We ran r2SCAN+rVV10 on the reaction SiHCl3(g) → SiCl3* + H* (dissociative adsorption) at the two atoms of one dimer (bare Si and bare Si) on otherwise Cl-terminated Si(001)-(2×1) (2.36 nm² cell) (remark: not checked against measurements) and found that its adsorption energy before reaction (negative if bound) is -0.61 eV and its reaction energy (from the separated reactants to the product) is -2.24 eV.